DFT results

formula & case & theory & remark & result \\
\hline
iridium–gold neutral-atom pair in isolation & lowest electronic state found, positive when Au carries the partial positive charge & scalar-relativistic r2SCAN & - & dipole moment at R = 1 Å 0.87 D; dipole moment at R = 1.1 Å 0.31 D; dipole moment at R = 1.2 Å -0.76 D; dipole moment at R = 1.3 Å -1.56 D; dipole moment at R = 1.4 Å -0.28 D; dipole moment at R = 1.5 Å 0.35 D \\
Cl-passivated Si(100)-2×1 with each dimer atom bonded to one Cl & reaction Si2H6 → SiH2(SiH3)* + H* (opening one of the surface's Si-Si bonds), 10 Pa gas pressure, 1.18 nm² cell & transition-state theory on optB88-vdW//r2SCAN+rVV10 & r2SCAN+rVV10 missed its lab check on sticking probabilities; a higher saddle may lie on the way; a lower, reacted state exists; with estimated vibrations & log10[k(250 °C)/s⁻¹] for the adsorbed precursor state reacting -9.1 \\
rutile-structured TiO$_{2}$ with 2 aluminum substituted for titanium and 2 interstitially incorporated hydrogen per 8 formula units & stress-free P1 structure, lowest-energy arrangement identified & DD-PBE0 on r2SCAN+rVV10 geometries & not checked against measurements & computed VBM–CBM gap 3.98 eV \\
a-SiO$_{2}$ (4.1 OH/nm²) & (cyclopentadienyl)tris(dimethylamido)hafnium adsorbed on a full inhibitor layer of pivalic acid (bound by tBuCOOH + OH* → C5H9O2* + H2O; 2.8 per nm²), simulation cell cross-section 1.45 nm² & r2SCAN+rVV10 & one patch of a glass that a learned potential made; the slab has a lower form & shortest hydrogen–oxygen distance, from the molecule to the surface 2.51 Å; h(Hf) of the precursor above the uppermost heavy atom of the unperturbed layer 0.6 Å; Bader charge of the adsorbate 0.02 e \\